DFT results

Within DFT (r2SCAN), the O$_{\mathrm{F}}$ defect (site 1 of 2) in Fr$_2$KCdF$_6$ (I4/m) (1 in every 18 substituted) is found to have a lattice constant a of 6.645 Å, a lattice constant c of 9.291 Å, a mean distance from the doped site to its nearest neighbour of 1.925 Å and a change in volume per atom of -0.448 %. Within DFT (r2SCAN), the As$_{\mathrm{P}}$ defect in Ba$_5$SbP$_2$ (Fmmm) (1 in every 8 substituted) is found to have a lattice constant a of 12.60 Å, a lattice constant b of 12.61 Å, a lattice constant c of 15.41 Å, a mean distance from the doped site to its 8 nearest neighbours of 3.370 Å and a change in volume per atom of 0.530 %. Within DFT (r2SCAN), Sc$_2$Rh$_4$Cu$_2$B (I4/mmm) is found to have a lattice constant a of 5.720 Å and a lattice constant c of 7.477 Å. Within DFT (r2SCAN), Ga substituting for In (site 2 of 2) in Mg12RhIn3 (P4/mmm) (1 in 6) is found to have a lattice constant a of 4.399 Å, a lattice constant c of 17.10 Å, a mean distance from the doped site to its 12 nearest neighbours of 3.092 Å and a change in volume per atom of -1.214 %.